DFT results

PW91 run on zincblende gallium monophosphide [F-43m] finished: hole mass (harmonic mean over directions) = 0.194 m_e; vs measured: hole mass = 0.5 m_e (mean value)
GGA-PBEsol run on 10H-carborundum [P3m1], +2% strain along [0001], no Poisson relaxation finished: hole mass (harmonic mean over directions) = 0.700 m_e, energy relative to the unstrained cell = 6.645 meV/atom, uniaxial stress, positive in tension = 10.45 GPa; vs measured: SiC (6H, P63mc): hole mass = 1 m_e (p-type, Hall measurements)
GGA-PBEsol run on chalcopyrite cadmium silicon diarsenide finished: hole mass (harmonic mean over directions) = 0.102 m_e
GFN1-xTB (tight binding) run on AlB3N4 [Pmm2], at 6 GPa (remark: doubtful) finished: hole mass (harmonic mean over directions) = 1.945 m_e